formula  space group  method  result
rhombohedral CrHf3N4  R-3m  SevenNet-0 (machine-learned potential)  formation energy per atom -1.43 eV/atom
Ag3SbO4  P-43n  GGA-PBEsol  volume per atom 15.0 Å³ per atom
orthorhombic AgSbTe2  Cmmm  AM05  D(E) averaged from about 0.2 eV below to about 0.2 eV above E_F 0.409 states/eV per atom
trigonal Ta2LiNaS4  P-3m1  HSE  compression modulus 91 GPa